the Al(CF3)⁺ + CF3⁻ channel in the electron-impact ion-pair dissociation of gas-phase Al(CF3)2 was studied in r2SCAN-D4//ωB97X-D3(BJ) (remark: not checked against measurements), where its thermodynamic threshold (T = 0 K) equals 8.65 eV.